Simulation summary

According to PBEsol ΔSCF on HSE06 geometries, a Si atom (bonded to 1 F at 1.61 Å and 3 Si at 2.33 to 2.43 Å; bonded to the added F; 0.8 Å into the Si from the interface) at a Si dangling bond (backed by three Si) with added F (charge 0; at the interface) in a stack of Si(001) with an overlayer of SiO2 (remark: atoms' shifts narrowly missed their lab check; one small model of the interface; the frozen core made Si's shifts 12% too large in test molecules) has a core-level Si 2p binding-energy shift (relative to the same atom without the defect) of 0.92 eV, an initial-state part of the Si 2p shift (relative to the same atom without the defect) of 0.80 eV and a final-state (screening) part of the Si 2p shift (relative to the same atom without the defect) of 0.12 eV.